First-principles data

Crystal & Space group & Case & Theory & Remark & Surface energy per unit area [J m-2] \\
\hline
PbSnSSe & Cm & (010) surface, 6.3 Å film & GGA-PBEsol & - & 0.5 \\
WRh$_{2}$ & #141 & (001)-oriented surface, 22.9 Å slab & PET-MAD-S 1.6 (machine-learned potential) & - & 3.6 \\
stannite Cu$_{2}$HgGeS$_{4}$ & #121 & (100)-oriented surface, 13.6 Å slab & PET-OMat-S (machine-learned potential) & - & 0.5 \\
Be$_{2}$CdSe$_{3}$ & #43 & (010)-oriented surface, 11.6 Å slab & HSE & - & 0.4 \\
In$_{4}$GaP$_{4}$Sb & #44 & (010)-oriented surface, 8.4 Å slab & TM & doubtful: it includes the strain energy of another functional's geometry & 0.6 \\
La$_{4}$BBrCl$_{4}$ & #12 & (100)-oriented surface, 8.6 Å slab & MS-PBEl & doubtful: it includes the strain energy of another functional's geometry & 0.1 \\
BaCaPt$_{2}$Ga$_{2}$ & #164 & (11$\bar{2}$0)-oriented surface, 4.4 Å slab & r²SCAN+D3(BJ) & - & 0.9 \\
Be$_{2}$Hf & #191 & (11$\bar{2}$0)-oriented surface, 5.7 Å slab & r²SCAN & - & 2.7 \\